Within PBEsol, palladium substituting for iridium in Y-Ir-Ag-In compound Y3Ir2AgIn3 (P31m) (1 in 6) is found to have a substitution energy of -0.65 eV. Within r2SCAN, Al3CuSc2YGe2 (Amm2) is found to have a lattice constant a of 4.026 Å, a lattice constant b of 11.86 Å, a lattice constant c of 6.784 Å, a density of 4.803 g/cm³, a mean distance to the nearest neighbour of 2.632 Å and a shortest distance between two atoms of 2.514 Å. Within BLYP, Pb substituting for La in hexagonal La2O3 (P-3m1) (1 in 18) is found to have a net spin moment of the cell of 1 μB and a largest spin moment on one atom of 0.151 μB. the La-In-Ga compound La2InGa (Fm-3m) was studied in PBEsol, where its lowest optical phonon at the zone centre (negative if imaginary) equals 107.1 cm⁻¹. The (001) surface plane of Au-Cu-In compound Au8CuIn2 (Immm) (5.9 Å film) was studied in HSE06 (remark: doubtful), where its density of states within about 0.2 eV of the Fermi level equals 0.227 states/eV per atom. TeSeO4 (Cc) was studied in HSE06, where its lattice constant a equals 8.105 Å, its lattice constant b equals 12.68 Å and its lattice constant c equals 4.517 Å. Within PBEsol, the (10-10) surface plane of Ba-Pd-Ag-Ga compound BaPdAg2Ga4 (R-3m) (6.3 Å film) is found to have a density of states within about 0.2 eV of the Fermi level of 0.416 states/eV per atom. Within PBEsol, MoIr3Al2 (P4/mmm) is found to have a density of states within about 0.2 eV of the Fermi level of 0.309 states/eV per atom, a shear modulus (Hill average) of 155.9 GPa, a Young's modulus (Hill average) of 393.7 GPa, an elastic constant C11 of 520.1 GPa, an elastic constant C12 of 127.4 GPa and an elastic constant C13 of 205.6 GPa. Within r²SCAN+D3(BJ)+SOC, Bi2Sb2S3Se3 (Pmc2_1) is found to have an energy of formation of -0.33 eV/atom. The (11-20) surface plane of Mn-Cu-Ga compound MnCuGa (P-6m2) (4.1 Å film) was studied in HSE06, where its density of states within about 0.2 eV of the Fermi level equals 0.430 states/eV per atom, its spin polarisation near the Fermi level equals -38.01 % and its largest spin moment on one atom equals 4.182 μB. Pd substituting for Co in MgY2CoC (P4/mmm) (1 in 6) was studied in r2SCAN, where its density of states within about 0.4 eV of the Fermi level equals 0.573 states/eV per atom. Antimony substituting for phosphorus in Ca4PBr5 (C2/m) (1 in 4) was studied in HSE06, where its calculated widest gap near the Fermi level equals 2.752 eV and its calculated gap between filled and empty levels equals 2.752 eV. Within HSE06, the (100) surface plane of Pd-Cu compound Pd3Cu7 (C2/m) (19.3 Å film) (remark: doubtful) is found to have a work function of 4.25 eV. Within r2SCAN, cadmium substituting for calcium (next to 3 Ca, 1 Mg and 12 Pd) in Ca-Mg-Pd compound Ca3MgPd8 (R3m) (1 in 12) is found to have a substitution energy of 1.30 eV. An isolated sheet of Zr3Hf2Se7Te3 (Cm) (1 layer) was studied in r²SCAN+D3(BJ), where its cleavage energy equals 0.33 J/m2. Chromium substituting for vanadium in a sheet of VHfS2Se2 (1 in 6) was studied in PBEsol (remark: doubtful: the cells may be in different spin or electronic states, so their differences needn't come from the stated change), where its substitution energy equals 0.55 eV.